With r²SCAN, we obtain for CaGaRh2Si (I4mm) a lattice constant a of 4.149 Å, a lattice constant c of 10.09 Å, a density of 6.574 g/cm³ and a mean distance to the nearest neighbour of 2.538 Å.
With HSE, we obtain for BaCoSO (P21/m) a lattice constant a of 3.992 Å, a lattice constant b of 6.098 Å, a lattice constant c of 6.703 Å, a density of 5.208 g/cm³, a mean distance to the nearest neighbour of 2.283 Å and a β of the conventional cell of 107.3 °.